DFT results

Q: What does DFT (PBEsol) give for Na3NO4 in R3c?
A: The calculated band gap is 3.9 eV.

Q: What does r²SCAN+rVV10 give for the (001) Bi2O2Se surface in I4/mmm?
A: The electron affinity by the slab's functional is 4.66 eV and the ionisation energy by the slab's functional is 5.52 eV.
In experiments on Bi2O2Se (I4/mmm), the ionisation energy is 5.1 eV (n-type, valence band level).

Task: estimate the hybrid DFT (HSE06) result for Tl3PS4 in I-43m.
Answer: calculated least direct gap 2.47 eV
Experiment gives Tl3PS4 (Pnma) a band gap of 2.2 eV (from P K emission and absorption edges, error 0.3 eV, X-ray emission and absorption).

Task: estimate the DFT (r2SCAN) result for CsZr2AsTe2 in P-3m1.
Answer: formation energy -1.2 eV per atom

Task: estimate the HSE06, with the vacuum from r²SCAN+rVV10 result for the (001) ZnAl2Sb2I2 surface in P-4m2.
Answer: ionisation energy by HSE06 4.58 eV and electron affinity by HSE06 3.38 eV

Task: estimate the r²SCAN+rVV10 result for the (001) intermetallic NaHf3Pd4Pt surface in P4/nmm.
Answer: work function 2.3 eV

Task: estimate the r²SCAN+rVV10 result for the (331) intermetallic LiMgPtIn surface in F-43m.
Answer: surface energy 1.2 J/m²

Task: estimate the VASP (LAK) result for AlAs on GaAs at +0% strain, cation first (remark: positive if it keeps its carrier in the second material).
Answer: valence band offset 0.577 eV and conduction band offset 0.106 eV

Q: What does VASP (HSE06, coarse mesh) give for GaIn3As4 strained by +1.2%?
A: The radiative coefficient B is 0.524 10⁻¹⁰ cm³/s, the log10 of the direct hole Auger coefficient Cp is -27.43 cm⁶/s and the height of the lowest X or L valley is 0.666 eV.

Q: What does r²SCAN+U give for K3MnCrO8 in R3m?
A: The volume is 16 Å³ per atom.

Q: What does DFT (r2SCAN) give for the (2-1-13) surface plane of thallium molybdenum selenide TlMo6Se8 in R-3?
A: The surface energy is 0.4 J/m².

Task: estimate the r²SCAN+rVV10 result for the zirconium titanium telluride ZrTiTe6 in Pm.
Answer: density 6.61 g/cm³, energy above competing phases 34 meV/atom, cohesive energy 3.94 eV/atom and states at Fermi level 0.26 per eV per atom